{"compound": "near-interface Ga_Hf in an a-HfO₂/a-InGa₃Zn₂O₈ stack", "system": "0.5 Å into the amorphous HfO2 from interface 1, at a site bonded to 6 O", "method": "HISS", "remark": "one site in one model; not converged with the cell's size; the same calculation in HSE06 missed its lab check", "trap energy E_T − E_V for the 0/-1 transition, with respect to the a-InGa₃Zn₂O₈ valence band [eV]": 1.77}